DFT results

## BaAg<sub>2</sub>GaGe, (100) surface slab, with a thickness of about 9 Å, orientation given in the ordered crystal's own axes
PBEsol results
density of states within about 0.2 eV of the Fermi energy: 0.607 states/eV per atom